Simulation summary

FeCo2PdN [P4/mmm]
functional: OFR2
volume: 10.8 Å³ per atom

BaRu2S4O2 [C2, monoclinic], on the lattice of CaRu2S4O2
functional: PBEsol
lowest optical phonon at the zone centre (negative if imaginary): 27.22 cm⁻¹

tetragonal rutile stannic oxide, -3.6% biaxial strain in the (100) plane
functional: PBEsol
energy relative to the unstrained cell: 25.93 meV/atom
mean in-plane stress, positive in tension: -9.260 GPa

Ti3VC2Sn2 [P3m1, trigonal]
functional: r2SCAN+D3(BJ)+SOC
formation energy: -0.75 eV per atom

Cd2Zn2Se3Te [Pm]
functional: PBEsol
remark: without LO-TO splitting
highest zone-center phonon: 209 cm⁻¹

Al7N2P4As [R3m, rhombohedral]
functional: PBEsol
volume: 17.7 Å³ per atom

TiGeSi [C2/m, monoclinic], on the lattice of MoGeSi
functional: HISS
density of states within about 0.2 eV of the Fermi level: 0.587 states/eV per atom

Hf2W3 [R-3m, rhombohedral], on the lattice of Ti2W3
functional: OFR2
density of states within about 0.2 eV of the Fermi level: 0.805 states/eV per atom

TaNb3W2Mo2 [I4mm, tetragonal]
functional: HSE06
computed band gap: 0.00 eV

Pb4HgSTe4 [R3m, rhombohedral]
functional: LDA
volume: 29.3 Å³ per atom

SrCoF6 [R-3m, rhombohedral], +2.25% uniaxial strain along [1-100], other dimensions held
functional: PET-OMat-S (machine-learned potential)
remark: without LO-TO splitting
highest zone-center phonon: 575 cm⁻¹

Sc2ZnGeN4 [I-4, tetragonal]
functional: PET-OMAD-S (machine-learned potential)
lowest optical phonon at the zone centre (negative if imaginary): 168.6 cm⁻¹